Simulation summary

Crystal; Functional; Remark; Energy of formation from CH4(g), H2O(g) and H2(g) [eV]
CH2CCHC(CH2)O* on Mo(111); rev-vdW-DF2; this method missed its lab check; 3.11